When the (110) face of tetragonal HfMoO₄ (#141) (7.0 Å film) is calculated with HISS, the net spin moment is 0.33 μB/atom.

We ran LDA on tolbachite (CuCl2) (C2/m) and found that its net spin moment is 0.33 μB/atom.